{"formula": "cubic perovskite CsMgF3", "case": "(100) surface", "xc": "DFT (r2SCAN)", "surface energy [J/m2]": 0.39}